| formula | case | method | remark | result |
|---|---|---|---|---|
| ZrCl4 adsorbed on bare Ge(111), with adatoms and rest atoms (2×2) | coverage 0.60 per nm², intact | r2SCAN+rVV10 | - | surface deformation energy 0.09 eV; deformation energy of the adsorbate 0.34 eV; interaction energy between the distorted adsorbate and distorted surface -1.45 eV; adsorption energy contribution from nonlocal vdW correlation -0.39 eV; zero-point vibrational energy difference upon adsorption 0.01 eV; highest normal-mode wavenumber of the adsorbate in the harmonic approximation 380 cm^-1 |
| adsorbed OH on a bare α-Al2O3 (1-102) surface | molecular adsorbate, areal density 0.82 nm⁻² | r2SCAN+rVV10 | the gap nearly closes, so it's sensitive to the cell and method | surface deformation energy 0.76 eV; deformation energy of the adsorbate 0.00 eV; interaction energy between the distorted adsorbate and distorted surface -2.40 eV; adsorption energy contribution from nonlocal vdW correlation -0.10 eV; zero-point vibrational energy difference upon adsorption 0.13 eV; highest normal-mode wavenumber of the adsorbate in the harmonic approximation 3550 cm^-1 |
| WF6 over fluorinated c-In2O3(111) (bixbyite, 10.1 F per nm²) | molecular adsorbate, areal density 0.56 nm⁻² | r2SCAN+rVV10 | one of several forms of this termination; a bond of the surface opens | surface deformation energy 0.89 eV; deformation energy of the adsorbate 1.78 eV; interaction energy between the distorted adsorbate and distorted surface -3.77 eV; adsorption energy contribution from nonlocal vdW correlation -0.36 eV |
| Ru(EtCp)2 adsorbed on bare β-Ga2O3(010) | coverage 0.73 per nm², intact | r2SCAN+rVV10 | the surface is metastable, as it has a lower form | surface deformation energy 0.38 eV; deformation energy of the adsorbate 0.26 eV; interaction energy between the distorted adsorbate and distorted surface -2.30 eV; adsorption energy contribution from nonlocal vdW correlation -0.74 eV |